First-principles data

| crystal | space group | theory | density ρ [g cm⁻³] | decomposition energy ΔE_d (compound minus competing phases) [meV/atom] | cohesive energy E_c [eV atom⁻¹] | D(E_F) [per eV per atom] |
|---|---|---|---|---|---|---|
| Ta8W8PtC8N7 | P-6m2 | r²SCAN | 15.67 | 46 | 7.78 | 0.20 |